compound, symmetry, theory, total magnetic moment per atom [μ_B/atom]
Li2PuS6Zr2, "C2/m, No. 12", DFT-r2SCAN, 0.00